Computed values

AlFe7 (I4/mmm) | MEAM (force field) | lowest optical-branch frequency at the BZ center (negative for an imaginary mode) 150.4 cm^-1
MoZrTi2Se8 (P2/m) | mBEEF (remark: doubtful: it includes the strain energy of another functional's geometry) | heat of formation -0.96 eV/atom
ScSiO (R-3m) | mBJ | calculated bandgap energy 0.56 eV
C3F6 (P-1), P = 2 GPa | r2SCAN+D3(BJ) | atomic volume 10.9 Å3/atom
SnNi3Y3 (Cmcm) | PBEsol | heat of formation -0.55 eV/atom
Ta2CuCS2 (P3m1) | PBEsol | heat of formation -0.79 eV/atom
USSe (Pnma), under uniaxial strain of +1% in the [100] direction | MVS (remark: doubtful: the cells may be in different spin or electronic states, so their differences needn't come from the stated change) | largest atomic spin magnetic moment 2.047 Bohr magnetons
IrGa6TeSe (P-62c) | PET-MAD-S 1.6 (machine-learned potential) | VRH shear modulus G 16.58 GPa | Hill-averaged Young's modulus 46.09 GPa | C11 89.34 GPa | C12 72.59 GPa | C13 47.96 GPa | C33 114.5 GPa
GaNbHfC (P-6m2), using the TiNbGaC cell parameters | PBEsol | DOS within ~0.2 eV of E_F 0.241 states/eV per atom | VRH shear modulus G 135.2 GPa | Hill-averaged Young's modulus 343.6 GPa | C11 416.4 GPa | C12 167.0 GPa | C13 175.2 GPa
tetragonal rutile SnO2, (100) in-plane biaxial strain of -1.5% | PBEsol | hole conductivity effective mass (directional harmonic mean) 1.662 m0 | E_strained − E_unstrained 4.588 meV/atom | half-trace of the in-plane stress tensor (compression negative) -3.838 GPa
PbGe3O8 (C2/m), under uniaxial strain of -0.8% in the [010] direction | HSE06@PBE | calculated direct band gap 2.166 eV
W2Hf3C5 (R-3m), on the lattice of W2Ti3C5 | r2SCAN | DOS within ~0.2 eV of E_F 0.274 states/eV per atom
In6Ag2AuPd (P2) | MACE-MPA-0 (machine-learned potential) | atomic volume 23.4 Å3/atom
Ag2Cu4Pd3Sn3 (P3m1) | PBEsol | DOS within ~0.4 eV of E_F 0.320 states/eV per atom
Ir8Ni (I4/mmm), +2% biaxial strain in the (110) plane | r2SCAN | atomic volume 14.3 Å3/atom
SnV (P6/mmm), (10-10) in-plane biaxial strain of -2% | PBEsol+DMFT | largest persistent d-electron local moment in the paramagnet 0.472 Bohr magnetons | highest instantaneous on-site magnetic moment of the d electrons 1.974 Bohr magnetons | quasiparticle mass renormalization 1.519
La3MgO (Pm-3m), under uniaxial strain of -1% in the [001] direction | MACE-MPA-0 (machine-learned potential) | E_strained − E_unstrained 0.508 meV/atom | axial stress under uniaxial loading (tensile positive) -0.609 GPa
cubic Laves phase Ni2Sc | LAK | DOS within ~0.2 eV of E_F 0.691 states/eV per atom
YPdAu4 (Cmcm) | HISS | DOS within ~0.4 eV of E_F 0.253 states/eV per atom | energy relative to the R3m phase 16.23 meV/atom
In2SnGeGa2Te6 (Amm2) | LDA | DOS within ~0.4 eV of E_F 0.427 states/eV per atom
Ag3TaSSe3 (R3m), +1% biaxial strain in the (11-20) plane | PBEsol | calculated direct band gap 2.111 eV
CS2 (P4_2/mnm), P = 4 GPa | HISS | calculated bandgap energy 3.21 eV
BiAuO2 (C2/m) | LDA | electron effective mass m* 0.31 m0
ZrMoSi2C4 (P3m1), P3m1 order with 30% unlike pairs | mBEEF (remark: doubtful: it includes the strain energy of another functional's geometry) | E_rel (reference: P3m1 ordering, 40% unlike pairs) -45.51 meV/atom